| compound | case | method | remark | transition-state energy relative to that on the clean surface, both referenced to the gas phase [eV] |
|---|---|---|---|---|
| the reaction Ru(cymene)(chd)* → Ru(chd)* + cymene* on Ru(0001) precovered with 5.0 H per nm² | 1.59 nm² cell, chd: 1,3-cyclohexadiene, cymene: p-cymene | rev-vdW-DF2 | this method missed its lab check on clean surfaces' barriers; the search may have missed a lower arrangement of the layer; the clean surface's value is doubtful; DFT didn't follow the whole path | 0.08 |
| the reaction Rh(acac)3* → Rh(acac)2* + acac* on Rh(211) precovered with 1.1 acac per nm² | 1.78 nm² cell, acac: acetylacetonate | r2SCAN+rVV10//rev-vdW-DF2 | the same calculation in rev-vdW-DF2 missed its lab check on clean surfaces' barriers; DFT didn't follow the whole path; the slab's lower magnetic state isn't used; the clean surface's value is doubtful | 0.68 |
| reaction NiCp(NO)* → Ni(NO)* + (Cp)* on Si-terminated NiSi2(111) precovered with 15.6 Si per nm² | cell cross-section 1.15 nm^2 | optB88-vdW//rev-vdW-DF2 | the same calculation in rev-vdW-DF2 missed its lab check on clean surfaces' barriers; the surface itself rearranges; the clean surface was searched harder than the layer; only an estimate, as no saddle converged | 0.91 |
| the reaction (CH3)2NNH2* → N(CH3)2* + NH2* on Ir(111) precovered with 2.5 Me-amd per nm² | 1.61 nm² cell, Me-amd: N,N'-dimethylacetamidinate | r2SCAN+rVV10//rev-vdW-DF2 | the same calculation in rev-vdW-DF2 missed its lab check on clean surfaces' barriers; the clean surface's cell may differ in width | 0.81 |
| reaction SiCl4* → SiCl3* + Cl* on Si-terminated C54-TiSi2(111) precovered with 3.3 (Cp) per nm² | cell cross-section 1.82 nm^2 | rev-vdW-DF2 | this method missed its lab check on clean surfaces' barriers; the clean surface's cell may differ in width | 0.43 |
| the reaction HCOOH* → COOH* + H* on Mo(321) precovered with 2.4 (Cp) per nm² | 1.67 nm² cell | r2SCAN+rVV10//rev-vdW-DF2 | the same calculation in rev-vdW-DF2 missed its lab check on clean surfaces' barriers; the layer has a lower arrangement that the search missed; the barrier may be far too high, as the path may not begin at the reactant's lowest pose; the clean surface's cell may differ in width | 0.47 |
| the reaction SiH4* + I* → SiH3* + HI* on Si-terminated TaSi2(10-12) precovered with 6.5 I per nm² | 1.53 nm² cell | rev-vdW-DF2 | this method missed its lab check on clean surfaces' barriers; the barrier may be far too high, as the path may not begin at the reactant's lowest pose; the surface itself rearranges; the search may have missed a lower arrangement of the layer; it binds differently on the clean surface | 1.87 |
| the reaction SiH3Cl* → SiH2Cl* + H* on Co/Si-terminated CoSi(100) precovered with 3.2 Me-amd per nm² | 1.56 nm² cell, Me-amd: N,N'-dimethylacetamidinate | optB88-vdW//rev-vdW-DF2 | the same calculation in rev-vdW-DF2 missed its lab check on clean surfaces' barriers; the layer has a lower arrangement that the search missed; the surface itself rearranges; the layer rearranges into a higher form than its reference, and a lower one may exist; the clean surface's cell may differ in width | 0.67 |
| surface reaction Co(CH2CHCH2)(CO)3* → Co(CH2CHCH)(CO)3* + H* on silicon-terminated CoSi2(111) precovered with 6.1 CH2CHCH2/nm² | cell cross-section 1.49 nm^2 | optB88-vdW//rev-vdW-DF2 | the same calculation in rev-vdW-DF2 missed its lab check on clean surfaces' barriers; the surface itself rearranges; it binds differently on the clean surface | 2.06 |
| decomposition of adsorbed TaI2 to adsorbed TaI and adsorbed I on aluminum-terminated Al3Ta(110) with 17.2 preadsorbed aluminum atoms per square nanometer | cell cross-section 1.4 nm^2 | r2SCAN+rVV10//rev-vdW-DF2 | the same calculation in rev-vdW-DF2 missed its lab check on clean surfaces' barriers; the top lies below the separated reactants or products | -0.11 |
| the reaction SiH3Cl* → SiH3* + Cl* on Ru/Si-terminated CsCl-type RuSi(110) precovered with 12.3 F per nm² | 0.97 nm² cell | RPBE//rev-vdW-DF2 | the layer has a lower arrangement that the search missed; the barrier may be far too high, as the path may not begin at the reactant's lowest pose; the surface itself rearranges; counts from the reactant's rearranged layer; the top may be too high, as its layer is in a higher form than the reactant's; may include a further rebuilding of the surface; only an estimate, as no saddle converged; it binds differently on the clean surface | 2.40 |
| reaction EtCpH* → (EtCp)* + H* on Ni/Si-terminated NiSi(111) precovered with 1.9 (EtCp) per nm² | 1.54 nm² cell, EtCpH: 1-ethylcyclopentadiene | r2SCAN+rVV10//rev-vdW-DF2 | the same calculation in rev-vdW-DF2 missed its lab check on clean surfaces' barriers; the clean surface's cell may differ in width | 0.25 |